With SevenNet-0+D3(BJ) (machine-learned potential), we obtain for Cd1 Ge1 O7 Si1 Sn1 (space group P1, No. 1) (-1% biaxial strain in the (001) plane) an E(ε) − E(0) of 1.576 meV/atom and a direction-averaged in-plane stress σ_ip (positive for tension) of -2.000 GPa.
With SevenNet-l3i5 (machine-learned potential), we obtain for Co1 Mn1 Ni2 (space group Pmmm, No. 47) (-1% uniaxial strain along [100]) an E(ε) − E(0) of 0.790 meV/atom and a stress along the uniaxial loading direction (positive for tension) of -2.285 GPa.
With PBE+D3(BJ), we obtain for Ag3 Cu1 I4 (space group P-43m, No. 215) (+0.8% biaxial strain in the (110) plane) (remark: doubtful: it includes the strain energy of another functional's geometry) an E(ε) − E(0) of 3.148 meV/atom.
Calculations on delafossite CuTaN2 (space group R-3m, No. 166) (+1.2% biaxial strain in the (0001) plane) with r2SCAN yield an E(ε) − E(0) of 4.345 meV/atom and a direction-averaged in-plane stress σ_ip (positive for tension) of 4.807 GPa.
With MEAM (force field), we obtain for Co5Pd3 (space group Pm) (+1% biaxial strain in the (100) plane, other dimensions held) an E(ε) − E(0) of 3.922 meV/atom and a direction-averaged in-plane stress σ_ip (positive for tension) of 4.848 GPa.
With MACE-MPA-0 (machine-learned potential), we obtain for Mg2ZnO3 (space group P-3m1) (-1.2% biaxial strain in the (0001) plane) an E(ε) − E(0) of 3.117 meV/atom and a direction-averaged in-plane stress σ_ip (positive for tension) of -4.326 GPa.
With PET-OMat-S+D3(BJ) (machine-learned potential), we obtain for 2H-ZnSe (+0.75% biaxial strain in the (0001) plane) an E(ε) − E(0) of 0.985 meV/atom and a direction-averaged in-plane stress σ_ip (positive for tension) of 0.916 GPa.
With PBE, we obtain for TiWO5 (space group Pmn21) (+2.4% biaxial strain in the (001) plane) an E(ε) − E(0) of 9.728 meV/atom and a direction-averaged in-plane stress σ_ip (positive for tension) of 4.733 GPa.
With MACE-MPA-0 (machine-learned potential), we obtain for Ni1 Ru1 Si2 (space group P21, No. 4) (-3% uniaxial strain along [001], other dimensions held) an E(ε) − E(0) of 11.15 meV/atom and a stress along the uniaxial loading direction (positive for tension) of -10.32 GPa.
With PBEsol, we obtain for 14H-SiC (space group P3m1, No. 156) (-3.6% biaxial strain in the (0001) plane, other dimensions held) an E(ε) − E(0) of 57.70 meV/atom and a direction-averaged in-plane stress σ_ip (positive for tension) of -25.70 GPa.
Calculations on Al1 Ga1 P2 (space group Pmn21, No. 31) (+3% biaxial strain in the (001) plane) with PBEsol yield an E(ε) − E(0) of 14.04 meV/atom and a direction-averaged in-plane stress σ_ip (positive for tension) of 3.631 GPa.
With PET-OMat-S (machine-learned potential), we obtain for Cd2 Hg2 S3 Se1 (space group P3m1, No. 156) (+2% biaxial strain in the (10-10) plane) an E(ε) − E(0) of 4.817 meV/atom and a direction-averaged in-plane stress σ_ip (positive for tension) of 1.394 GPa.
Calculations on SnSi4C5 (space group P3m1) (-0.8% biaxial strain in the (0001) plane) with GFN1-xTB (tight binding) yield an E(ε) − E(0) of 2.340 meV/atom and a direction-averaged in-plane stress σ_ip (positive for tension) of -4.080 GPa.
With PET-MAD-S 1.6 (machine-learned potential), we obtain for Pb1 S2 V1 (space group P63/mmc, No. 194) (-2% biaxial strain in the (11-20) plane) an E(ε) − E(0) of 8.322 meV/atom and a direction-averaged in-plane stress σ_ip (positive for tension) of -3.469 GPa.
Calculations on zinc-blende HgTe (+2.4% uniaxial strain along [001], other dimensions held) with MACE-MPA-0+D3(BJ) (machine-learned potential) yield an E(ε) − E(0) of 3.053 meV/atom and a stress along the uniaxial loading direction (positive for tension) of 1.149 GPa.
Calculations on A-type Y2O3 (+4.5% shear strain between [11-20] and [0001]) with SevenNet-l3i5 (machine-learned potential) yield an E(ε) − E(0) of 6.348 meV/atom and a shearing stress of 3.245 GPa.
Calculations on Ba1 O6 Sr1 Ti2 (space group R3m, No. 160) (-2.4% biaxial strain in the (0001) plane, other dimensions held) with MACE-MPA-0 (machine-learned potential) yield an E(ε) − E(0) of 16.84 meV/atom and a direction-averaged in-plane stress σ_ip (positive for tension) of -9.279 GPa.
Calculations on Hf3Ge2 (space group P4/mbm) (-3% biaxial strain in the (110) plane, other dimensions held) with CHGNet 0.3.0 (machine-learned potential) yield an E(ε) − E(0) of 30.92 meV/atom and a direction-averaged in-plane stress σ_ip (positive for tension) of -9.789 GPa.
Calculations on SiGe (space group R-3m) (+3% biaxial strain in the (10-10) plane, other dimensions held) with GFN1-xTB (tight binding) yield an E(ε) − E(0) of 21.34 meV/atom and a direction-averaged in-plane stress σ_ip (positive for tension) of 4.484 GPa.
With SevenNet-l3i5 (machine-learned potential), we obtain for Mg1 O7 Si2 Sn1 (space group C2, No. 5) (+3.38% shear strain between [001] and [010]) an E(ε) − E(0) of 3.871 meV/atom and a shearing stress of 3.150 GPa.
With CHGNet 0.3.0 (machine-learned potential), we obtain for beta-quartz SiO2 (+1.5% uniaxial strain along [1-100]) an E(ε) − E(0) of 1.044 meV/atom and a stress along the uniaxial loading direction (positive for tension) of 1.592 GPa.
With SevenNet-0 (machine-learned potential), we obtain for Co1 Ni1 Si4 (space group P4/mmm, No. 123) (+0.75% uniaxial strain along [100]) an E(ε) − E(0) of 0.149 meV/atom and a stress along the uniaxial loading direction (positive for tension) of 0.494 GPa.
With vdW-DF-C09, we obtain for Hg1 O3 Zn2 (space group R3, No. 146) (+3.6% biaxial strain in the (0001) plane, other dimensions held) an E(ε) − E(0) of 22.90 meV/atom and a direction-averaged in-plane stress σ_ip (positive for tension) of 7.263 GPa.
Calculations on Ag3 Cu1 Ni2 Sn2 (space group P-4m2, No. 115) (+0.8% biaxial strain in the (001) plane) with SevenNet-0 (machine-learned potential) yield an E(ε) − E(0) of 0.370 meV/atom and a direction-averaged in-plane stress σ_ip (positive for tension) of 0.428 GPa.
With LDA, we obtain for O3 W1 (space group Pm-3m, No. 221) (+2.4% biaxial strain in the (001) plane) an E(ε) − E(0) of 32.42 meV/atom and a direction-averaged in-plane stress σ_ip (positive for tension) of 15.20 GPa.
Calculations on Ge5 Si1 (space group P-3m1, No. 164) (-3% biaxial strain in the (0001) plane, other dimensions held) with r2SCAN yield an E(ε) − E(0) of 28.86 meV/atom and a direction-averaged in-plane stress σ_ip (positive for tension) of -7.128 GPa.
With PBE, we obtain for Al6 Cu2 Rh1 (space group C2/m, No. 12) (-2% uniaxial strain along [100]) an E(ε) − E(0) of 2.657 meV/atom and a stress along the uniaxial loading direction (positive for tension) of -2.587 GPa.
Calculations on TaTiRu2Rh2Co2 (space group Pmmm) (+1.2% biaxial strain in the (001) plane) with PET-OMAD-S (machine-learned potential) yield an E(ε) − E(0) of 4.478 meV/atom and a direction-averaged in-plane stress σ_ip (positive for tension) of 4.457 GPa.
With AM05, we obtain for In4As3P (space group P-43m) (+2.25% uniaxial strain along [001]) an E(ε) − E(0) of 2.131 meV/atom and a stress along the uniaxial loading direction (positive for tension) of 1.194 GPa.
Calculations on Ge3SiO8 (space group P2/m) (-1.6% uniaxial strain along [001]) with PBE yield an E(ε) − E(0) of 1.621 meV/atom and a stress along the uniaxial loading direction (positive for tension) of -3.236 GPa.
Calculations on F4 Fe1 Rb1 (space group P4/mmm, No. 123) (+3% biaxial strain in the (001) plane, other dimensions held) with PBEsol yield an E(ε) − E(0) of 12.83 meV/atom and a direction-averaged in-plane stress σ_ip (positive for tension) of 3.888 GPa.
With GFN1-xTB (tight binding), we obtain for Ge1 Si7 Sn2 (space group R3m, No. 160) (-1.5% biaxial strain in the (0001) plane) an E(ε) − E(0) of 4.091 meV/atom and a direction-averaged in-plane stress σ_ip (positive for tension) of -1.673 GPa.